According to r2SCAN, Pd8Pt2NbTa (C2/m) has a formation energy of -0.44 eV/atom. According to r2SCAN+D3(BJ)-ATM, Cu2Rb2SSe (Amm2) has a formation energy of -0.85 eV/atom. According to r2SCAN, CaFeS2O8 (C2/m) (remark: doubtful) has a hole mass (harmonic mean over directions) of 8.285 m_e. At the r2SCAN level, TiCu3Al4 (P4/mmm) shows a formation energy of -0.24 eV/atom. According to r2SCAN, SrZn2AgGa (I4mm) (on the lattice of SrZn2InGa) has a resistivity times mean free path, ρλ (along c) of 15.60 10⁻¹⁶ Ω m². According to PBEsol, AlZnBSe4 (I-4) has a formation energy of -0.51 eV/atom. According to r2SCAN-L, Ge5SSeTe3 (Cm) (+2% biaxial strain in the (001) plane) has a calculated smallest direct gap of 0.987 eV. At the HSE06 level, AuTi3 (P4/mmm) (+1% biaxial strain in the (001) plane) shows a density of states within about 0.2 eV of the Fermi level of 0.561 states/eV per atom, a mean Fermi velocity of 2.860 10⁵ m/s, an energy relative to the unstrained cell of 2.201 meV/atom and a mean in-plane stress, positive in tension of 1.931 GPa. At the r2SCAN level, hP12-tungsten diboride (P63/mmc) shows a lowest optical phonon at the zone centre (negative if imaginary) of 93.15 cm⁻¹. According to r2SCAN, CoCu3Al2 (Cmmm) has a formation energy of -0.15 eV/atom. At the r2SCAN level, Al8CoTi2 (P4/mmm) (on the lattice of Zr2CoAl8) shows a resistivity at 300 K of 24.0 μΩ cm. At the MS-PBEl level, Si2SnGe (Cc) shows a volume of 24.1 Å³/atom. According to r2SCAN, Fe4AsP3Te4 (P1) (remark: doubtful) has an electron effective mass of 1.17 m_e. At the PBEsol level, Cs2Cd2SSe2 (C2/m) (-1% biaxial strain in the (100) plane) shows a lowest optical phonon at the zone centre (negative if imaginary) of 27.06 cm⁻¹. At the HSE06 level, Ga3InN3As (P3m1) shows a density of states within about 0.2 eV of the Fermi level of 0.050 states/eV per atom. At the HSE06 level, Ag2KFrTe2 (P-3m1) (remark: without LO-TO splitting) shows a highest zone-center phonon of 129 cm-1. At the PBEsol level, V2Fe (Cmcm) (on the lattice of Ti2Fe) shows a magnetic moment of 0.14 μB/atom. According to r2SCAN, scandium vanadate (Cmcm) has an elastic Debye temperature of 548.2 K. At the HSE06 level, Pt8Mn (I4/mmm) (+4.5% shear strain between [100] and [001]) (remark: doubtful) shows an energy relative to the unstrained cell of 11.85 meV/atom and a shear stress of 5.546 GPa. According to PBEsol, MgCdO2 (C2/c) (remark: doubtful) has a hole mass (harmonic mean over directions) of 1.637 m_e. According to PBEsol, BaCaZnBi2 (Cmc21) (+0.5% biaxial strain in the (001) plane) has a lowest optical phonon at the zone centre (negative if imaginary) of 39.56 cm⁻¹. At the HSE06 level, NbNaRb2O4 (I-42m) shows an electron effective mass of 0.61 m_e. At the PBEsol level, TlY2RbSe4 (P-6m2) shows a long-wavelength refractive index (mean over directions) of 2.621 and a birefringence (extraordinary less ordinary index) of -0.168. According to PET-OMat-S+D3(BJ) (machine-learned potential), Mg2Ca4SSe5 (C2/m) has a volume of 23.1 Å³/atom.